Calculations on CaFeSi in P-6m2, no. 187 with r2SCAN meta-GGA yield an atomic volume of 21.2 Å3/atom.
Calculations on RbInGeCl6 in P2_1/c with r2SCAN meta-GGA yield a net spin moment of 0.00 μB per atom.
With r2SCAN meta-GGA, we obtain for K$_2$Cu$_4$Fe$_2$S$_5$ in Cmmm, no. 65 an atomic volume of 18.1 Å3/atom.
Calculations on SrV$_3$In$_5$ in P-1, no. 2 with r2SCAN meta-GGA yield a density of 6.25 g cm⁻³, a decomposition energy (negative if stable) of 83 meV per atom, a cohesion energy of 3.26 eV per atom and a N(E$_F$) of 0.61 per eV per atom.
Calculations on AsTeBr in F-43m, no. 216 with r2SCAN+rVV10 yield a K$_0$ of 25 GPa.
Calculations on HgCdS$_2$ in I-42d, no. 122 with G₀W₀@r2SCAN (with r2SCAN's spin-orbit coupling added) yield a calculated G0W0+SOC direct–fundamental gap difference of 0.00 eV.
With r2SCAN meta-GGA, we obtain for Li$_3$ScNi$_2$ in P4/mmm, no. 123 (remark: the magnetic order is undecided) a maximum local moment m$_{max}$ of 0.30 μB, a saturation magnetization of 0.05 T, an abs(P(E$_F$)) of 20 % and an E(lowest non-FM order) − E(FM) of 1 meV per magnetic atom.
Calculations on FeCoGe2 in P-3m1 with r2SCAN meta-GGA yield a maximum local moment m$_{max}$ of 2.52 μB, a saturation magnetization of 0.00 T, an abs(P(E$_F$)) of 0.00 % and an E(lowest non-FM order) − E(FM) of -5 meV per magnetic atom.
With r2SCAN+rVV10, we obtain for Ti$_2$V$_3$P$_5$ in Cmcm, no. 63 a maximum local moment m$_{max}$ of 1.24 μB.
With r2SCAN meta-GGA, we obtain for HfMo4C5 in P63/mmc a density of 9.66 g cm⁻³, a decomposition energy (negative if stable) of 37 meV per atom, a cohesion energy of 7.01 eV per atom and a N(E$_F$) of 0.17 per eV per atom.
Calculations on Zr2WN4 in Cm with r2SCAN meta-GGA yield a calculated direct band gap of 0.80 eV.
Calculations on CrWN2 in R-3m with r2SCAN meta-GGA yield an E$_f$ of -0.31 eV per atom.